Q: What does PBEsol+D3(BJ) give for BaAg2SnS3Se (P1) (remark: doubtful: it includes the strain energy of another functional's geometry)?
A: The formation energy from the elements is -0.83 eV/atom.

Q: What does HISS give for NiInCu2 intermetallic (I-4m2, no. 119)?
A: The density of states N(E) averaged over approximately E_F ± 0.2 eV is 0.285 states/eV per atom and the average band velocity magnitude at E_F is 11.66 10⁵ m/s.

Q: What does MS0 give for CdZn3STe3 (R3m, no. 160)?
A: The direction-averaged hole mass m_h (harmonic mean) is 0.236 m_0.

Q: What does MACE-MPA-0 (machine-learned potential) give for CsC2O2 (C2/m, no. 12) (remark: doubtful: it relaxed to a cell whose proportions differ from the given one's by over 8%)?
A: The volume is 20.1 Å³/atom.

Q: What does B3LYP give for Ca2Sc2O5 (P4/mmm)?
A: The calculated smallest direct gap is 4.192 eV.

Q: What does TPSS give for NiAs-type cobalt(II) sulfide?
A: The density of states N(E) averaged over approximately E_F ± 0.2 eV is 0.751 states/eV per atom and the average band velocity magnitude at E_F is 3.091 10⁵ m/s.

Q: What does HSE06+D3 give for SiCl3 (R-3, no. 148) (at 4 GPa)?
A: The volumetric change is -25.05 %.

Q: What does DFT-PBEsol give for sodium lithium titanium oxide (Na2Li2TiO4) (C2/m, no. 12) (on the lattice of Na2Li2HfO4) (remark: without LO-TO splitting)?
A: The maximum zone-center phonon frequency (no LO-TO splitting) is 602 cm-1.